Computed values

Calculations on the (311) surface of MgSc2O4 (Fd-3m) with r2SCAN meta-GGA yield a surface energy per unit area of 1.6 J/m2. With HSE06, as a correction to r2SCAN+rVV10, we obtain for the (0001) surface of Dy3CdO2(BH4)2Br4F (P3) (against: GaAs) (remark: about 0.3 eV less on a face of like energy; 4f levels left out) an ionization energy I from DFT-HSE06 of 8.25 eV and a depth of the HSE06 conduction band minimum below the vacuum level of 3.64 eV. Calculations on the (100) facet of Mn₂FeN₃ (C2/c) with r2SCAN meta-GGA yield a work function of 4.3 eV. With r2SCAN+rVV10, we obtain for Cr₂ZrTe₄ (C2/m) an average volume per atom of 26 Å³ per atom.